DFT results

Task: estimate the DFT (r2SCAN) result for TaTi₅C₃ [C2/m, #12].
Answer: formation energy -0.72 eV/atom

Q: What does DFT (r2SCAN) give for Ti₈ScPb₇O₂₄ [P4mm, #99]?
A: The formation energy is -2.64 eV/atom.

Q: What does r²SCAN0 give for Zr₄YSr₂₃O₃₂ [Cmmm, #65]?
A: The largest atomic moment is 0.02 μB and the magnetisation is 0.01 T.

Q: What does DFT (r2SCAN) give for CrTi₂B₆ [P6/mmm, #191]?
A: The magnetic moment is 0.22 μB/atom.